Computed values

Within r2SCAN+rVV10, F-43m AlSb(110) on R-3m CuInO2(01-12) is found to have a work of separation of 1.56 J/m², a shortest distance across of 1.82 Å and an interface dipole of 0.808 eV. Within r2SCAN+rVV10, a film of delafossite PtCoO2(0001) on hexagonal Ti(0001), fit 3 is found to have a work of separation of 8.34 J/m², a shortest distance across of 2.59 Å and a contact potential of 0.225 eV. Within r2SCAN+rVV10, a film of 3C-Ag(100) on orthorhombic perovskite SrNbO3(010) is found to have a work of separation of 1.35 J/m², a shortest distance across of 2.55 Å and a contact potential of 2.34 eV. Within r2SCAN+rVV10, a film of rhombohedral BiAlO3(11-20) on cubic KBr(110) is found to have a work of separation of 0.569 J/m², a shortest distance across of 2.60 Å and an interface dipole of 1.24 eV. Within r2SCAN+rVV10, P63/mmc TiSe(10-10) on Pm-3m ScPt3(110) is found to have a work of separation of 2.66 J/m², a shortest distance across of 2.41 Å and a contact potential of -0.875 eV. a film of trigonal HfS2(0001) on cubic GeTe(111) was studied in r2SCAN+rVV10, where its work of separation equals 0.261 J/m², its shortest distance across equals 2.94 Å and its interface dipole equals 0.523 eV. Within r2SCAN+rVV10, Ta(110) on NaF(110) (rock salt structure) (remark: this method failed a lab check: a work of adhesion's change between two substrates) is found to have a work of separation of 1.04 J/m², a work of adhesion (at most twice the metal's surface energy) of 1.04 J/m² and a contact angle of 129 degrees. Within r2SCAN+rVV10, Fm-3m NbN(100) on Fm-3m ZrN(100) is found to have a work of separation of 3.94 J/m², a shortest distance across of 2.19 Å and a contact potential of 0.912 eV.